Calculated properties

| compound | symmetry | functional | result |
|---|---|---|---|
| ThAcB$_2$C$_2$ | #2 | r²SCAN | density 8.29 g/cm³; energy above competing phases 30 meV/atom; cohesive energy 6.62 eV/atom; states at Fermi level 0.34 per eV per atom |
| Rh$_3$Os | #123 | GGA-PBE | net magnetic moment 0.00 μB per atom |